We ran LAK on r2SCAN geometries on an O atom (bonded to 3 In and 1 Zn at 2.08 to 2.24 Å) in amorphous InGaZnO4 (defect-free, quenched sample 1) (remark: such values missed their lab check; a learned potential made the glass) and found that its nuclear quadrupole coupling constant C_Q of ¹⁷O is -1.87 MHz.
When an O atom (in HMgO; bonded to H and Mg; accepting an H bond from O) of the adsorbed product of the step O-Mg(C5H5)* + H2O → O-Mg(OH)* + CpH (earlier: MgCp2 binds at O-H and loses Cp as CpH) on OH-terminated α-cristobalite SiO2(101) bearing 4.9 single Si–OH groups per square nanometer (coverage 0.61 per nm²) is calculated with r2SCAN+rVV10 (remark: the product may have lower forms), the d_O-H is 0.95 angstrom, the d_O-Mg is 1.84 angstrom, the d(H···A) of the H-bond accepted from O is 1.48 angstrom and the height z (z = 0 at the top heavy atom of the adsorbate-free surface) is 1.4 angstrom.